1. •As(Ga2As) dangling bond near the Al2O3/GaAs(001) interface with As termination, 1.6 Å into the GaAs from interface 2, the lower As-terminated (001) face of GaAs against Al2O3, total charge 0, reaction: As-H + H2O → As-OH + H2: HSE06 (remark: one path at one site in one model; an end point may not be fully relaxed; not checked against measurements) E_final − [E(isolated neutral passivated site) + E(H2O, gas)] 0.15 eV